formula  symmetry  system  functional  remark  result
wurtzite AlN  P63mc  Ru substituting for Al, charge -1, spin 1, about C3v symmetry, nucleus: Al with 4 N at 1.85 to 1.92 Å, 2.92 Å from the atom with the most spin, mean of 3 alike  DD-PBE0 on HSE06 geometries  the ground state is unsure; the sign means little, as η is near 1  ²⁷Al nuclear quadrupole coupling constant (NQCC) -2.26 MHz
alpha-Al2O3  -  Pt interstitial, charge -1, spin 1/2, about C1 symmetry, nucleus: Al with 5 O at 1.79 to 2.07 Å, 2.31 Å from the atom with the most spin  DD-PBE0 on HSE06 geometries  this charge is never the stable one  ²⁷Al nuclear quadrupole coupling constant (NQCC) -11.5 MHz; net spin within the atom's Voronoi cell 0.051 electrons